Calculated properties

Task: estimate the HSE06 (partly with r2SCAN force constants) + T-matrix and Boltzmann transport result for a gold-on-aluminum substitution (Au_Al) in alpha-aluminum(III) oxide (q = +2, defect density 1×10²⁰ cm⁻³, without phonon-carrier scattering, orientational average) (remark: the same calculation in r2SCAN missed its lab check on dopants that give free carriers; the defect's scattering is probably a little low; may not be converged in the phonon mesh).
Answer: lattice thermal conductivity at room temperature with defect scattering from force-constant changes only 33.1 W m⁻¹ K⁻¹

Q: What does HSE06 (partly with r2SCAN force constants) + T-matrix and Boltzmann transport give for Ga on C's site in 3C-SiC (space group F-43m) (charge -1, no free-carrier scattering, 1e20 defects/cm³) (remark: the same calculation in r2SCAN missed its lab check on dopants that give free carriers; the defect's scattering is probably a little low; may not be converged in the phonon mesh)?
A: The lattice thermal conductivity at room temperature with defect scattering from force-constant changes only is 306 W m⁻¹ K⁻¹.

Task: estimate the PBEsol (partly with r2SCAN force constants) + T-matrix and Boltzmann transport result for C on N's site in wurtzite AlN (space group P63mc) (charge -1, no free-carrier scattering, 1e20 defects/cm³, averaged over directions) (remark: the same calculation in r2SCAN missed its lab check on dopants that give free carriers; the change in the bonds probably reaches beyond the atoms calculated).
Answer: lattice thermal conductivity κ_L at room temperature in the mass-only approximation for defect scattering 312 W m⁻¹ K⁻¹

Task: estimate the r2SCAN + T-matrix and Boltzmann transport result for an interstitial manganese atom (Mn_i) in diamond (carbon) (charge state +1, free-carrier scattering neglected, defect concentration 1 × 10²⁰ cm⁻³) (remark: this method missed its lab check on dopants that give free carriers; rough, as a distortion around the defect is nearly unstable).
Answer: lattice thermal conductivity κ_L at room temperature for a boundary mean free path of 20 nm 53.2 W m⁻¹ K⁻¹, lattice thermal conductivity κ_L at room temperature for a boundary mean free path of 100 nm 113 W m⁻¹ K⁻¹ and lattice thermal conductivity κ_L at room temperature for a boundary mean free path of 1000 nm 167 W m⁻¹ K⁻¹

Q: What does r2SCAN + T-matrix and Boltzmann transport give for an interstitial hydrogen atom (H_i) in zinc-blende indium monophosphide (q = +1, no scattering by free electrons or holes) (remark: this method missed its lab check on dopants that give free carriers; the defect's scattering is probably a little low; rough, as an atom is too loosely held to be harmonic)?
A: The lattice heat conductivity for 1 × 10¹⁷ defects per cubic centimetre at room temperature is 63.4 W m⁻¹ K⁻¹, the lattice component of the thermal conductivity at room temperature with 1 × 10¹⁸ defects per cm³ is 58.2 W m⁻¹ K⁻¹, the κ_ph (T = 300 K, n_def = 1 × 10¹⁹ cm⁻³) is 41.4 W m⁻¹ K⁻¹, the k_ph (300 K, defect conc. 1e20 cm⁻³) is 21.4 W m⁻¹ K⁻¹ and the lattice part of the thermal conductivity at room temperature with 1 × 10²¹ defects per cm³ is 8.04 W m⁻¹ K⁻¹.

Q: What does HSE06 (partly with r2SCAN force constants) + T-matrix and Boltzmann transport give for a platinum-on-gallium substitution (Pt_Ga) in monoclinic gallium sesquioxide (direction-averaged, octahedral Ga position, defect charge +1, N_defect = 1 x 10^20 cm^-3, carrier scattering of phonons omitted) (remark: the same calculation in r2SCAN missed its lab check on dopants that give free carriers; the defect's scattering is probably a little low)?
A: The lattice thermal conductivity at room temperature with defect scattering from force-constant changes only is 15.4 W m⁻¹ K⁻¹.

Q: What does HSE06 (partly with r2SCAN force constants) + Boltzmann transport (3- and 4-phonon and isotope scattering) give for zinc-blende Ge0.5Si0.5 (space group F-43m) (modeled as an ordered crystal) (remark: not checked against measurements; the real, disordered material conducts heat much less well)?
A: The lattice thermal conductivity κ_L at room temperature for a boundary mean free path of 20 nm is 10.7 W m⁻¹ K⁻¹, the lattice thermal conductivity κ_L at room temperature for a boundary mean free path of 100 nm is 30.4 W m⁻¹ K⁻¹ and the lattice thermal conductivity κ_L at room temperature for a boundary mean free path of 1000 nm is 75.5 W m⁻¹ K⁻¹.

Task: estimate the r2SCAN + T-matrix and Boltzmann transport result for Be on In's site in ZnInGaO4 (space group R3m) (ordered model, charge -1, Be relaxed off the site, no free-carrier scattering, 1e20 defects/cm³, averaged over directions) (remark: this method missed its lab check on dopants that give free carriers; the real, disordered material conducts heat much less well).
Answer: lattice thermal conductivity κ_L at room temperature in the mass-only approximation for defect scattering 22.9 W m⁻¹ K⁻¹

Q: What does HSE06 (partly with r2SCAN force constants) + T-matrix and Boltzmann transport give for an oxygen-on-arsenic substitution (O_As) in zinc-blende gallium monoarsenide (space group F-43m) (neutral, off-center O, 1 unpaired electron) (remark: the same calculation in r2SCAN missed its lab check; leaves out scattering by the defect's spin or reorientation)?
A: The lattice heat conductivity for 1 × 10¹⁷ defects per cubic centimetre at room temperature is 46.1 W m⁻¹ K⁻¹, the lattice component of the thermal conductivity at room temperature with 1 × 10¹⁸ defects per cm³ is 45.2 W m⁻¹ K⁻¹, the κ_ph (T = 300 K, n_def = 1 × 10¹⁹ cm⁻³) is 38.9 W m⁻¹ K⁻¹, the k_ph (300 K, defect conc. 1e20 cm⁻³) is 22.1 W m⁻¹ K⁻¹ and the lattice part of the thermal conductivity at room temperature with 1 × 10²¹ defects per cm³ is 8.31 W m⁻¹ K⁻¹.

Q: What does PBEsol (partly with r2SCAN force constants) + T-matrix and Boltzmann transport give for a sodium-on-magnesium substitution (Na_Mg) in B1 magnesium monoxide (charge state -1, free-carrier scattering neglected, defect concentration 1 × 10²⁰ cm⁻³) (remark: the same calculation in r2SCAN missed its lab check on dopants that give free carriers)?
A: The lattice thermal conductivity κ_L at room temperature in the mass-only approximation for defect scattering is 54.2 W m⁻¹ K⁻¹.

Q: What does HSE06 (partly with r2SCAN force constants) + T-matrix and Boltzmann transport give for a boron-on-zirconium substitution (B_Zr) in monoclinic zirconium(IV) oxide (space group P2_1/c) (charge state -1, off-site B (interstitial–vacancy-like), free-carrier scattering neglected, directionally averaged) (remark: the same calculation in r2SCAN missed its lab check on dopants that give free carriers; the defect's scattering is probably a little low; the host's anharmonic force constants fit less well than usual)?
A: The lattice heat conductivity for 1 × 10¹⁷ defects per cubic centimetre at room temperature is 11.1 W m⁻¹ K⁻¹, the lattice component of the thermal conductivity at room temperature with 1 × 10¹⁸ defects per cm³ is 11.1 W m⁻¹ K⁻¹, the κ_ph (T = 300 K, n_def = 1 × 10¹⁹ cm⁻³) is 10.8 W m⁻¹ K⁻¹, the k_ph (300 K, defect conc. 1e20 cm⁻³) is 8.81 W m⁻¹ K⁻¹ and the lattice part of the thermal conductivity at room temperature with 1 × 10²¹ defects per cm³ is 4.55 W m⁻¹ K⁻¹.

Q: What does r2SCAN + T-matrix and Boltzmann transport give for a chlorine-on-nitrogen substitution (Cl_N) in cubic boron nitride (space group F-43m) (defect charge +1, spin moment 1 μ_B, 1×10²⁰ defects per cm³, phonon-electron scattering not included) (remark: this method missed its lab check on dopants that give free carriers; the defect's scattering is probably a little low; leaves out scattering by the defect's spin or reorientation)?
A: The lattice thermal conductivity at room temperature with defect scattering from force-constant changes only is 524 W m⁻¹ K⁻¹.

Task: estimate the r2SCAN + T-matrix and Boltzmann transport result for Si on Al's site in zinc-blende AlAs (space group F-43m) (charge +1, no free-carrier scattering, 1e20 defects/cm³) (remark: this method missed its lab check on dopants that give free carriers; the defect's scattering is probably a little low).
Answer: lattice thermal conductivity at room temperature with defect scattering from force-constant changes only 75.0 W m⁻¹ K⁻¹

Task: estimate the PBEsol (partly with r2SCAN force constants) + T-matrix and Boltzmann transport result for V on Si's site in β-Si3N4 (space group P63/m) (charge -1, 2 unpaired electrons, no free-carrier scattering, 1e20 defects/cm³, averaged over directions) (remark: the same calculation in r2SCAN missed its lab check on dopants that give free carriers; the defect's scattering is probably a little low; leaves out scattering by the defect's spin or reorientation; this method makes the pure crystal's conductivity far too high).
Answer: lattice thermal conductivity at room temperature with defect scattering from force-constant changes only 79.0 W m⁻¹ K⁻¹

Task: estimate the PBEsol (partly with r2SCAN force constants) + T-matrix and Boltzmann transport result for a substitutional antimony atom (Sb_Ge) in diamond-cubic germanium (space group Fd-3m) (charge state +1, free-carrier scattering neglected, defect concentration 1 × 10²⁰ cm⁻³) (remark: the same calculation in r2SCAN missed its lab check on dopants that give free carriers; the host's gap nearly or wholly closes in this functional).
Answer: lattice thermal conductivity κ_L at room temperature for a boundary mean free path of 20 nm 6.54 W m⁻¹ K⁻¹, lattice thermal conductivity κ_L at room temperature for a boundary mean free path of 100 nm 13.3 W m⁻¹ K⁻¹ and lattice thermal conductivity κ_L at room temperature for a boundary mean free path of 1000 nm 23.9 W m⁻¹ K⁻¹

Q: What does r2SCAN + T-matrix and Boltzmann transport give for N on P's site in zinc-blende BP (space group F-43m) (neutral, 1e20 defects/cm³) (remark: this method missed its lab check)?
A: The lattice thermal conductivity κ_L at room temperature for a boundary mean free path of 20 nm is 30.2 W m⁻¹ K⁻¹, the lattice thermal conductivity κ_L at room temperature for a boundary mean free path of 100 nm is 82.4 W m⁻¹ K⁻¹ and the lattice thermal conductivity κ_L at room temperature for a boundary mean free path of 1000 nm is 200 W m⁻¹ K⁻¹.